According to ωB97M-V//PBE0-D3(BJ), the gas-phase reaction La(NEt2)3 → LaH(NEt2)2 + EtN=CHMe (remark: not checked against measurements; the saddle lies below the separated products) has a ΔH‡ (298 K), one step of 87.8 kJ mol⁻¹, a one-step free-energy barrier, ΔG‡, at T = 298 K and p = 1 bar of 87 kJ mol⁻¹, a one-step free-energy barrier, ΔG‡, at T = 500 K and p = 1 bar of 86 kJ mol⁻¹ and a one-step free-energy barrier, ΔG‡, at T = 700 K and p = 1 bar of 86 kJ mol⁻¹.
According to ωB97M-V//ωB97X-D3(BJ), MoO2Cl2 + HI → MoO2ClI + HCl (gas-phase protonolysis) (remark: this method missed its lab check on activation energies) has an activation enthalpy at 298 K relative to the separated reactants on the singlet surface of 63.1 kJ mol⁻¹.
At the PW6B95-D3(BJ)//ωB97X-D3(BJ) level, the gas-phase reaction SiCl(CH3)3 + Si(NH2)3 → Si(CH3)3 + SiCl(NH2)3 (second reactant: a molecular model of a K centre, which is a threefold Si with an unpaired electron; surface modeled: silicon nitride) (remark: not checked against measurements) shows a Δ‡H at 298 K (doublet PES, referenced to separated reactants) of 43.0 kJ mol⁻¹.
According to PW6B95-D3(BJ)//ωB97X-D3(BJ), ZrF4 + HCl → ZrClF3 + HF (gas-phase protonolysis) (remark: the same calculation in ωB97M-V missed its lab check on activation energies; the saddle lies below the separated products) has an activation enthalpy at 298 K relative to the separated reactants on the singlet surface of 15.6 kJ mol⁻¹.
According to CCSD(T)//PBE0-D3(BJ), the gas-phase reaction SiF(CH3)3 → SiF(CH2)(CH3) + CH4 (remark: the same calculation in ωB97M-V missed its lab check on main-group barriers) has an enthalpy of activation at 298 K for a single step of 373.3 kJ mol⁻¹.
According to r2SCAN-D4//ωB97X-D3(BJ), the gas-phase reaction Si(CH3)2(N(CH3)2)2 + Si(CH3)(OSiH3)3 → Si(CH3)3(N(CH3)2) + Si(OSiH3)3(N(CH3)2) (second reactant: a molecular model of a methyl; surface modeled: a low-k organosilicate) (remark: not checked against measurements) has an activation enthalpy at 298 K relative to the separated reactants on the singlet surface of 228.3 kJ mol⁻¹.
According to ωB97M(2)//PBE0-D3(BJ), the gas-phase reaction Zn(dmap)2 + H2O → Zn(OH)(dmap) + Hdmap (dmap: 1-dimethylamino-2-propoxo) (remark: not checked against measurements; the saddle lies below the separated products; the reactants first form a complex; the barrier from the reactants' complex may be much higher) has a single-step enthalpy of the transition state relative to separated reactants at 298 K of -25.2 kJ mol⁻¹.
According to r2SCAN-D4//PBE0-D3(BJ), the gas-phase reaction SiH3(SMe) → SiH2 + MeSH (remark: not checked against measurements; the saddle lies below the separated products) has a ΔH‡ (298 K), one step of 231.7 kJ mol⁻¹.
According to r2SCAN-D4//PBE0-D3(BJ), the gas-phase reaction MoHCl4 → MoCl3 + HCl (remark: not checked against measurements; the products need a change of spin) has a ΔH‡ (298 K), one step of 117.8 kJ mol⁻¹.
At the ωB97M(2)//PBE0-D3(BJ) level, the gas-phase reaction Al(OMe)3 + H2S → Al(OMe)2(SH) + MeOH (remark: not checked against measurements; the saddle lies below the separated products; the reactants first form a complex; the barrier from the reactants' complex may be much higher) shows a single-step enthalpy of the transition state relative to separated reactants at 298 K of -15.9 kJ mol⁻¹.
According to ωB97M-V//ωB97X-D3(BJ), the oxidative addition (OA) of gaseous HCl to gaseous Ir(acac)(CO)2 giving gaseous IrH(acac)Cl(CO)2 (acac: acetylacetonate) (remark: this method missed its lab check on activation energies) has an activation enthalpy at 298 K relative to the separated reactants on the singlet surface of 78.7 kJ mol⁻¹.
At the CCSD(T)//PBE0-D3(BJ) level, the gas-phase reaction SiI4 + H2S → SiI3(SH) + HI (remark: not checked against measurements; the barrier from the reactants' complex may be much higher) shows a single-step enthalpy of the transition state relative to separated reactants at 298 K of 140.3 kJ mol⁻¹.
At the ωB97M-V//PBE0-D3(BJ) level, the gas-phase reaction Al(EtCp)(CH3)2 → Al(CH3)3 + cyclo[C(CH2)CHCHCHCH] (remark: this method missed its lab check on main-group barriers; a bond opens before this saddle, over an unknown barrier) shows an enthalpy of activation at 298 K for a single step of 201.6 kJ mol⁻¹.
At the CCSD(T)//ωB97X-D3(BJ) level, MoO2Br2 + HCl → MoO2BrCl + HBr (gas-phase protonolysis) (remark: the same calculation in ωB97M-V missed its lab check on activation energies; its basis overbinds saddles with such heavy atoms, so the barrier is probably too low) shows an activation enthalpy at 298 K relative to the separated reactants on the singlet surface of 53.3 kJ mol⁻¹.
According to r2SCAN-D4//ωB97X-D3(BJ), the gas-phase ligand exchange SiH3N(CH3)2 + Zn(C2H5)2 → SiH3CH2CH3 + Zn(N(CH3)2)(C2H5) (remark: not checked against measurements) has an activation enthalpy at 298 K relative to the separated reactants on the singlet surface of 56.6 kJ mol⁻¹.
At the r2SCAN-D4//PBE0-D3(BJ) level, the gas-phase reaction Ta(NEtMe)5 → Ta(NHMe)(NEtMe)4 + C2H4 (remark: not checked against measurements) shows a ΔH‡ (298 K), one step of 254.3 kJ mol⁻¹.
According to r2SCAN-D4//PBE0-D3(BJ), the gas-phase reaction Ni(CH2CHCH2)Cp → Ni + cyclo[CH(CH2CHCH2)CHCHCHCH] (remark: the same calculation in ωB97M-V missed its lab check on main-group barriers; the saddle lies below the separated products; the products need a change of spin) has an enthalpy of activation at 298 K for a single step of 182.5 kJ mol⁻¹.
According to RPBE//PBE0-D3(BJ), the gas-phase reaction Al(MeCp)Cl2 → AlHCl2 + cyclo[C(CH2)CHCHCHCH] (remark: the same calculation in ωB97M-V missed its lab check on main-group barriers; a bond opens before this saddle, over an unknown barrier) has an enthalpy of activation at 298 K for a single step of 177.5 kJ mol⁻¹.
According to r2SCAN-D4//PBE0-D3(BJ), the gas-phase reaction SiMe(NMe2)3 + HF → SiMeF(NMe2)2 + HNMe2 (remark: not checked against measurements; the barrier from the reactants' complex may be much higher) has a single-step enthalpy of the transition state relative to separated reactants at 298 K of 9.5 kJ mol⁻¹.
According to r2SCAN-D4//ωB97X-D3(BJ), the addition reaction RuOF4 + CH3OH → Ru(CH3O)(OH)F4 in the gas phase (remark: not checked against measurements; spin-contaminated) has an activation enthalpy at 298 K relative to the separated reactants on the singlet surface of 66.8 kJ mol⁻¹.
At the ωB97M-V//ωB97X-D3(BJ) level, the gas-phase reaction MoF6 + Si(CH3)(OSiH3)3 → Mo(CH3)F5 + SiF(OSiH3)3 (second reactant: a molecular model of a methyl; surface modeled: a low-k organosilicate) (remark: not checked against measurements) shows an activation enthalpy at 298 K relative to the separated reactants on the singlet surface of 189.5 kJ mol⁻¹.
According to r2SCAN-D4//PBE0-D3(BJ), the gas-phase reaction Si(iPr)(NMe2)3 → SiH(NMe2)3 + propene (remark: not checked against measurements) has a ΔH‡ (298 K), one step of 334.5 kJ mol⁻¹.
At the ωB97M(2)//PBE0-D3(BJ) level, the gas-phase reaction InCp3 + H2O → InCp2(OH) + CpH (remark: not checked against measurements; the saddle lies below the separated products; the barrier from the reactants' complex may be much higher) shows a single-step enthalpy of the transition state relative to separated reactants at 298 K of 18.5 kJ mol⁻¹.
At the r2SCAN-D4//ωB97X-D3(BJ) level, the gas-phase oxidative addition of H2O to NiCl2 to form NiH(OH)Cl2 (remark: the same calculation in ωB97M-V missed its lab check on activation energies) shows an enthalpy of activation at 298 K (triplet pathway, from separated reactants) of 255.5 kJ mol⁻¹.